Calculated properties

When 10^19.15 cm⁻³ B-doped silicon grown at a temperature of 1200 °C is calculated with VASP (PBEsol), the common logarithm of the number of holes per cubic centimeter is 19.15, the acceptor energy level is 0.0263 eV, the log10 concentration at the solubility limit (at./cm³) is 20.22 and the solute supersaturation Δμ is -0.360 eV.